Calculated properties

Calculations on the (1 1 0) face of monoclinic Ag$_{5}$InF$_{8}$ (space group C2/m) (outermost layer a half layer of Ag, subsurface Ag and F) with DFT (r2SCAN) yield a computed E$_{g}$(surface) of 0.72 eV.